S_Si near the interface of HfO₂/SiO₂ on Si₀.₇₅Ge₀.₂₅(001) strained to the lattice constant of Si, 2.5 Å inside Si₀.₇₅Ge₀.₂₅ from interface 1, the top Si₀.₇₅Ge₀.₂₅ (001) surface capped by SiO₂ / DFT-r2SCAN (remark: one site in one model; shallow levels aren't counted; includes a wider rearrangement of the stack) / stable charge with the Fermi level at the VBM of Si0.75Ge0.25: 1 e / stable charge with the Fermi level at the CBM of Si0.75Ge0.25: 0.00 e
N on Si's site near the interface of SiO2 on Si0.75Ge0.25(001) strained to Si, 3.8 Å into the Si0.75Ge0.25 from interface 1 / DFT-HSE06 (remark: one site in one model; shallow levels aren't counted) / stable charge with the Fermi level at the VBM of Si0.75Ge0.25: 0.00 e / stable charge with the Fermi level at the CBM of Si0.75Ge0.25: -1 e
S on Si's site near the interface of pseudomorphic Si0.75Ge0.25 on Si(001), at a depth of 3.4 Å in the Si from interface 1 / DFT-HSE06 (remark: one site in one model; shallow levels aren't counted) / stable charge with the Fermi level at the VBM of Si0.75Ge0.25: 2 e / stable charge with the Fermi level at the CBM of Si0.75Ge0.25: 0.00 e